First-principles data

compound & case & theory & remark & IE shift vs. bare film (from bulk E_v, avg. of both faces) [eV] \\
\hline
t-HfO2 (112) slab in vacuum (P42/nmc, 8 cation layers) & planes indexed using lattice constants 3.6, 3.6, 5.2 Å, surface oxygen replaced by NH, 1 on each face of the 36 Å² cell & one-shot HSE06 on r2SCAN+rVV10 orbitals and geometries & not checked against measurements; the bare film is only metastable; it may have no barrier to the lower form; sensitive to the arrangement of H; only metastable & 0.26 \\